| crystal | symmetry | case | functional | remark | result |
|---|---|---|---|---|---|
| MnP-type ruthenium arsenide | - | (001) surface, 12.7 Å film | r2SCAN | - | density of states N(E) averaged over approximately E$_F$ ± 0.2 eV 0.675 states/eV per atom |
| Al6 As1 P4 Sb1 | Cm | neutral point defect P$_{Al}$ (site 2 of 6), 36-atom cell, from the pure elements | PBEsol | - | E$_f$ 2.69 eV |
| ordered SnS$_{0.5}$Se$_{0.5}$ | Pmn2$_1$ | point defect Br$_{S}$, 1 in 8 | rVV10 | - | substitutional energy 0.14 eV |
| Ge3Si3C2 | P3m1 | Sn substituting for Ge (next to 1 Ge and 3 Si), 1 in 12 | PBE+D3 | - | density of states N(E) averaged over approximately E$_F$ ± 0.4 eV 0.157 states/eV per atom |
| Sn3PtTe8 | P-3m1 | (10-10) surface, 7.4 Å film | PBEsol | - | density of states N(E) averaged over approximately E$_F$ ± 0.2 eV 0.383 states/eV per atom |
| HfTaNbC3 | I4mm | neutral O interstitial, 30-atom cell | r2SCAN | - | density of states N(E) averaged over approximately E$_F$ ± 0.4 eV 0.263 states/eV per atom |
| ordered MgCl$_{0.5}$Br$_{1.5}$ | P2/m | nanosheet, 2 layers | PBE+D3 | - | electron affinity (EA) 2.56 eV |
| ordered CdS$_{0.5}$Se$_{0.5}$ | P6$_3$mc | (10-10) surface, 7.3 Å film | HSE06@PBE | - | calculated direct gap E$_g$,dir 1.881 eV |
| Ga3 Se1 Te2 | Cm | - | r2SCAN+D3(BJ) | doubtful: it includes the strain energy of another functional's geometry | E$_{form}$ -0.49 eV/atom |
| ordered ZnTe$_{0.25}$Se$_{0.75}$ | R3m | neutral point defect V$_{Zn}$ (site 4 of 4), 32-atom cell | PBEsol | - | average nearest-neighbor outward relaxation at the defect site -0.159 Å; largest displacement of a host atom 0.304 Å |
| Bi1 Sb3 Se2 Te4 | - | nanosheet | PBE | - | ionization potential 5.00 eV |
| Si4 Ti1 V1 | Amm2 | (010) surface, 6.9 Å film | rVV10 | - | calculated band gap 0.00 eV |
| Ag1 Br4 Cu3 | P-43m | - | PBEsol | - | D$_{calc}$ 5.484 g/cc; average nearest-neighbor distance ⟨d$_{NN}$⟩ 2.455 Å; unit-cell parameter a 5.720 Å; average distance d$_{avg}$ from Ag to the 4 nearest atoms 2.630 Å; average distance d$_{avg}$ from Cu to the 4 nearest atoms 2.430 Å |
| BaPbTi2O6 | P4mm | - | PBEsol | - | calculated largest spacing between adjacent energy levels near the Fermi level 1.578 eV; calculated energy gap between occupied and unoccupied states 1.578 eV |
| MgCd3Te4 | R3m | As substituting for Te (site 1 of 4), 6.25% As | PBEsol | doubtful | total magnetization of the cell 0.436 Bohr magnetons; maximum site-projected spin moment 0.061 Bohr magnetons |
| B1 titanium carbide | - | (110) surface, 19.9 Å film | vdW-DF | - | density of states N(E) averaged over approximately E$_F$ ± 0.2 eV 0.254 states/eV per atom |